| Compound | Symmetry | Theory | Result |
|---|---|---|---|
| monoclinic Ga2Mg3Ca2 | C2/m, No. 12 | r2SCAN | C46 -2.3 GPa |
| monoclinic In2Zn2Mg3 | C2/m, No. 12 | r2SCAN | C44 26.6 GPa; C55 20.7 GPa; C66 23.7 GPa; C15 5.4 GPa; C25 2.2 GPa; C35 -4.5 GPa |
| tetragonal Ru2SrB2 | I4/mmm, No. 139 | r2SCAN | C11 263 GPa; C12 105 GPa; C13 34.6 GPa; C33 132 GPa; C44 18.3 GPa; C66 104 GPa |
| PtCuAu2 | P4/mmm | r2SCAN | C11 203 GPa; C12 171 GPa; C13 169 GPa; C33 209 GPa; C44 61.7 GPa; C66 48.0 GPa |